Computed values

| formula | case | theory | remark | quadrupole coupling C_Q of ¹⁷O [MHz] | field-gradient asymmetry η |
|---|---|---|---|---|---|
| amorphous In-Ga oxide (In:Ga = 1:1) | O atom (bonded to 3 In and 1 Ga at 1.99 to 2.26 Å) (the lower in coupling of 2 such), defect-free, quenched sample 6 | DFT (r2SCAN) | such values missed their lab check; a learned potential made the glass | -1.94 | 0.30 |